Computed values

LAK on r2SCAN geometries predicts that an O atom (bonded to 1 In and 3 Zn; 2.67 Å from the defect) at an O vacancy holding two H (charge +2; as one H on metal and a hydroxyl; the missing O was bonded to 1 In and 3 Zn; nearest metals Zn at 1.9 Å, Zn at 2.0 Å, In at 2.2 Å, Zn at 2.2 Å and Zn at 2.8 Å) in amorphous ternary oxide containing indium and zinc in a mole ratio of 1 to 2 (remark: such values missed their lab check; a learned potential made the glass) has a nuclear quadrupole coupling constant C_Q of ¹⁷O of 2.18 MHz. ωB97M-V/SMD//B3LYP-D4 predicts that Si-O bond breaking by HF(aq) in SiO2 modeled as a Si(OH)3-OSi(OH)3 cluster (associative attack at 1 molar etchant, with 4 more water molecules included explicitly) (remark: this method missed its lab check; the change with temperature is unreliable) has a Gibbs free energy barrier at 80 °C (largest rise from the reactants or any preceding minimum) of 70.0 kJ mol⁻¹ and a log10 of the per-bond transition state theory rate in s⁻¹ at 80 °C in 1 M etchant of 2.5. r2SCAN+rVV10//rev-vdW-DF2 gives the fragmentation of surface-bound SiIOCH(CH3)2 into surface-bound CH3CH(CH3)O and SiI on the Si-terminated (021) plane of C49-type TiSi2 (a shortest, b longest) (remark: not checked against measurements) a ΔE_rxn (species adsorbed separately) of -0.73 eV. LAK ΔSCF on r2SCAN geometries predicts that a Zn atom (neighbours O at 1.98, 2.02, 2.02 and 2.49 Å; H at 1.71 Å; nearest metal Zn at 3.12 Å; 1.71 Å from the defect) at interstitial H (charge -1; as H on metal; nearest metals Zn at 1.7 Å, In at 1.9 Å, In at 2.8 Å, Zn at 2.8 Å and Zn at 2.9 Å) in amorphous In-Zn oxide (In:Zn = 1:5) (remark: not checked against measurements; a learned potential made the glass; usually not the lowest form at this charge; without the cell's charged background, about 0.2 eV higher per unit of positive charge) has a Zn 2p chemical shift in binding energy, referenced to the average of all Zn sites in the defect-free film of -0.27 eV. RPBE ΔSCF on r2SCAN+rVV10 geometries predicts that an N atom (bonded to 2 H and C, and to Si of the surface) of intact adsorbed tBuNH2 on clean NiSi(010) (Pnma setting, b the shortest axis) (surface coverage 0.89 nm⁻²) (remark: not checked against measurements; the thin slab distorts; the surface is metastable, as it has a lower form) has a core-level N 1s binding-energy shift (relative to N bonded to 2 H and C in gaseous tBuNH2, after adding the adsorbate-free surface's work function) of 0.64 eV. LAK on r2SCAN geometries gives a Zn atom (bonded to 4 O; to 5 O without the defect; 3.68 Å from the defect) at interstitial H (charge +1; as a hydroxyl; nearest metals Zn at 2.3 Å, Zn at 2.5 Å, Ga at 2.6 Å, Zn at 2.8 Å and Zn at 2.9 Å) in amorphous ternary oxide containing gallium and zinc in a mole ratio of 1 to 2 (remark: such values missed their lab check; a learned potential made the glass) a ⁶⁷Zn NMR quadrupolar coupling parameter C_Q of 15.8 MHz. DFT (r2SCAN) gives an O atom (bonded to 1 In and 2 Ga; 2.78 Å from the defect) at an O vacancy (charge 0; the missing O was bonded to 1 In and 2 Ga; nearest metals Ga at 1.4 Å, In at 1.7 Å, Ga at 2.6 Å, Ga at 3.5 Å and Ga at 3.5 Å) in amorphous In-Ga oxide (In:Ga = 1:5) (remark: not checked against measurements; a learned potential made the glass; includes a lasting rearrangement of the glass; with the core hole its sign may differ) an initial-state oxygen 1s core-electron binding energy minus its mean value in the film without defects of 0.58 eV and a change in the atom's initial-state O 1s binding energy on introducing the defect of 0.44 eV. r2SCAN+rVV10 gives the etch step (*O)2Si(OH)2 + H2O(g) → (*O)Si(OH)3 + *OH (H2O breaking the Si-O back bond; once the site has reacted with 1 H2O) on amorphous SiO2 with 1.4 free OH per nm² (at the Si that starts bonded to O at 1.61, O at 1.63, O at 1.63 and O at 1.64 Å, whose 1.61 Å bond breaks, 1.45 nm² cell) (remark: this method missed its lab check on barriers; one patch of a glass that a learned potential made; one site of one small amorphous model; the surface is metastable, as it has a lower form) an E_act (adsorbed reactants → TS) of 1.58 eV, a TS energy relative to isolated reactants of 0.85 eV and an energy barrier for the reverse reaction of 1.29 eV. optB88-vdW//rev-vdW-DF2 gives Al(N(CH3)2)3 adsorbed on Al/Ni-terminated NiAl(110) precovered with 4.3 N(CH3)2 per nm² (slab cell with a surface area of 1.64 nm²) (remark: the same calculation in rev-vdW-DF2 missed its lab check on clean surfaces; the search may have missed a lower arrangement of the layer; it binds differently on the clean surface) an adsorption energy difference from the bare surface (positive if weaker) of 1.80 eV. HSE06 on r2SCAN+rVV10 geometries gives layered hexagonal (held flat) AlN with In on 8.33% of the cation sites and Y on 8.33% of the cation sites (stress-free, one quasi-random Al40In4Y4N48 cell) (remark: this method missed its lab check) a calculated band gap E_g (counting any defect levels) of 3.58 eV. hybrid DFT (HSE06) gives hydrogen interstitial close to the amorphous HfO2/amorphous In2O3 interface (site in a-In2O3 at 0.9 Å from interface no. 1, bound to 1 O in the +1 state and to 1 In in the -1 state) (remark: one site in one model; one charge is only metastable; its depth differs with its charge; this method missed its lab check; includes rebonding) a total mass-weighted displacement, +1/-1 of 17.3 amu^½ Å. harmonic transition-state theory on rev-vdW-DF2 gives CH3OH* → CH2OH* + H* on Mo(110) precovered with 1.8 CH2CHCHCH2/nm² (slab cell with a surface area of 1.12 nm²) (remark: this method missed its lab check on clean surfaces' barriers; the layer has a lower arrangement that the search missed; any barrier to entering the layer is left out) a log10 of the probability of reaction per impinging gas molecule at 300 °C, provided the layer does not block it of -3.6.